Within PBEsol, BeMg3Ge4P8 in C2, no. 5 is found to have a heat of formation of -0.25 eV per atom.

Within PBEsol, Cu2SiTe3 in Cc, no. 9 is found to have a heat of formation of -0.05 eV per atom.

As measured, MgAs4 (P41212) has a formation enthalpy of -126 kJ/mol, or -0.261 eV/atom (298 K). MgAs4 in P21/c was studied in PET-OMat-S (machine-learned potential), where its heat of formation equals -0.22 eV per atom.

MoTa3 in Pmma, no. 51 was studied in PBEsol, where its heat of formation equals -0.10 eV per atom.